Calculated properties

Within RPBE//rev-vdW-DF2, the reaction CH3OH* → CH3* + OH* on Mo(110) precovered with 1.1 PhMe per nm² (1.75 nm² cell) (remark: the clean surface's cell may differ in width) is found to have an E_TS(covered) − E_TS(clean), both relative to the gas phase of -0.16 eV.